Calculated properties

Calculations on PbCd4Se5 [Imm2] with r²SCAN yield a lowest optical phonon at the zone centre (negative if imaginary) of 18.49 cm⁻¹, a mean electronic relative permittivity of 6.591 and a long-wavelength refractive index (mean over directions) of 2.567.

With r²SCAN, we obtain for Li2ClBr [R-3m] a volume of 18.4 Å³ per atom.

With GGA-PBEsol, we obtain for SrIrSi [P4/nmm] a formation energy of -0.76 eV per atom.

Calculations on L12 TiCo3 [Pm-3m] with MS-B86bl (remark: doubtful) yield a net magnetic moment of 0.70 μB per atom.